Calculated properties

According to HSE06@PBE, NaCl-type AgCl (starting from the P21/m structure) has a calculated band gap of 2.35 eV. Measurements on it find a band gap of 3.2 eV (298 K).
According to HSE06@PBE, a two-dimensional structure of WMoS4 (ε = +3.2% along the shortest lattice translation, zero transverse strain) has a calculated band gap of 2.13 eV.
According to HSE06@PBE, Sr2PtTeO6 (space group I4/m) has a calculated band gap of 0.42 eV.
At the HSE06@PBE level, SnSi3 (space group P-4m2, No. 115) (+2.4% shear deformation between [001] and [100]) shows a calculated band gap of 0.66 eV.
At the HSE06@PBE level, PbZrO2Se (space group P4/mmm, No. 123) shows a calculated band gap of 1.43 eV.
At the HSE06@PBE level, BaSnF6 (space group R-3, No. 148) ((0001)-plane biaxial strain: +1.5%, cell clamped out of plane) shows a calculated band gap of 7.64 eV.
At the DFT-PBE level, ScGa3Al2N6 (space group Cm) shows a calculated band gap of 2.66 eV.
At the MS2 level, 2H delafossite CuInO2 shows a calculated band gap of 0.35 eV.
At the PW91 level, Ca2NH (space group P-3m1) (+1.5% shear strain between [11-20] and [1-100]) shows a calculated band gap of 1.72 eV.
At the HSE03 level, YInAlN3 (space group P4mm, No. 99) (pressurized to 12 GPa) (remark: doubtful: the step to a band edge, which was taken from another method's bands, may not hold here) shows a calculated band gap of 0.46 eV.
At the PBEsol0 level, Pb4SeTe3 (space group R-3m) shows a calculated band gap of 1.37 eV.
At the GW (G₀W₀@PBE) level, Li3P (space group Fm-3m) shows a calculated band gap of 2.33 eV.
According to DFT (LDA), TiTaNb2Rh4 (space group Amm2) has a calculated band gap of 0.00 eV.
At the DFT-PBEsol level, TlTi5S8 (space group C2/m, No. 12) (+2.4% (001) biaxial strain) shows a calculated band gap of 0.00 eV.
According to GW (G₀W₀@PBE), Na2CuClBr2 (space group P3m1, No. 156) has a calculated band gap of 3.04 eV.
According to r2SCAN+D3(BJ), SnPb2Ge3 (space group I-4m2, No. 119) (-0.75% (001) biaxial strain) has a calculated band gap of 0.00 eV.